Simulation summary

amorphous InGaZnO4 of low density (5.53 g/cm³), H atom (neighbours Ga at 1.57 Å (which has 3 O); nearest O at 2.61 and 2.75 Å) at an O vacancy holding one H (charge -1; as H on metal; the missing O was bonded to 2 In and 1 Ga; nearest metals In at 1.9 Å, Ga at 1.9 Å, In at 2.1 Å, Zn at 3.9 Å and Zn at 3.9 Å) by HSE06 on r2SCAN geometries (remark: such values missed their lab check, which had only other elements; a learned potential made the glass; metals trap two of the electrons, and in HSE06 such forms are almost never as stable as charge +1) -> C_Q(²H) 0.073 MHz, quadrupole asymmetry parameter η 0.07